CePaSi2O8 (I-4m2) by DFT (r2SCAN) -> spin splitting between the valence band edges 3.22 eV, energy separation between the spin-up and spin-down conduction band minima 0.33 eV
ZnMnCr4Se8 (F-43m) by DFT (r2SCAN) -> spin splitting between the valence band edges 0.58 eV, energy separation between the spin-up and spin-down conduction band minima 0.17 eV